Computed values

Formula & Case & Method & Remark & Transition-state energy (relative to the separated reactants) [eV] & Activation barrier (from the adsorbed state) [eV] \\
\hline
a-SiO2 slab with 4.1 surface OH per nm² & reaction [C2F3O2]* + Mo(CO)6 → [C2F3O2]Mo(CO)5* + CO at a full inhibitor layer of CF3COOH (bound by CF3COOH + OH* → C2O2F3* + H2O; 3.4 per nm²), 1.45 nm² periodic slab model & r²SCAN+rVV10 & not checked against measurements; an unconfirmed saddle; one patch of a glass that a learned potential made; the slab has a lower form & 0.80 & 1.42 \\